FeIrO5 (P-1, No. 2)
functional: r²SCAN+U
C44: 76.9 GPa
C55: 84.1 GPa
C66: 64.5 GPa
C14: 2.6 GPa
C15: -18.2 GPa
C16: 2.1 GPa

La2PdSi (Amm2, No. 38)
functional: r2SCAN
C44: 14.9 GPa
C55: 28.4 GPa
C66: 32.0 GPa

C20H10N4O2 (P-1, No. 2)
functional: r²SCAN+rVV10
C45: 2.9 GPa
C46: -1.4 GPa
C56: -2.0 GPa

La8PdAl2 (C2/m, No. 12)
functional: r2SCAN
C46: 2.9 GPa

AuGaSe2 (Cc, No. 9)
functional: r²SCAN+rVV10
C44: 21.2 GPa
C55: 32.3 GPa
C66: 24.9 GPa
C15: 6.8 GPa
C25: 6.1 GPa
C35: 4.2 GPa

La2Pd8As (Amm2, No. 38)
functional: r2SCAN
C44: 33.8 GPa
C55: 44.3 GPa
C66: 30.0 GPa

Sc6Ga2C (Fm-3m, No. 225)
functional: r2SCAN
C11: 138 GPa
C12: 51.0 GPa
C44: 68.9 GPa

Fe2OF3 (Imma)
functional: r²SCAN+U
C11: 234 GPa
C12: 110 GPa
C13: 98.9 GPa
C22: 219 GPa
C23: 54.0 GPa
C33: 225 GPa